Computed values

Zn$_3$BeTe$_4$ [Pm] by GGA-PBEsol → E$_f$ -0.37 eV per atom
SrRa$_4$O$_5$ [I4/m] by SOGGA (remark: doubtful: it includes the strain energy of another functional's geometry) → E$_f$ -2.39 eV per atom
ordered ScW$_{0.5}$Mo$_{0.5}$ [P4mm] by HSE (remark: doubtful: it includes the strain energy of another functional's geometry) → E$_f$ 0.06 eV per atom
TaVSi4 [Cm] by HSE (remark: doubtful: it includes the strain energy of another functional's geometry) → E$_f$ -0.08 eV per atom